DFT results

Task: estimate the r2SCAN+rVV10 result for a surface Hf atom (bonded to 3 O and 5 F, and to N of the adsorbate; 1.6 Å below the adsorbate-free surface's top heavy atom) beside intact adsorbed Hf(NMe2)4 on fluorinated monoclinic HfO2(-111), with 18.3 F per nm² (coverage 0.76 per nm²) (remark: the surface is metastable, as it has a lower form; a bond of the surface opens).
Answer: shortest Hf–O bond length 1.99 Å, maximum Hf–O bond length 2.28 Å, shortest Hf–F bond length 2.15 Å, maximum Hf–F bond length 2.59 Å and Hf–N bond length to the adsorbate 2.45 Å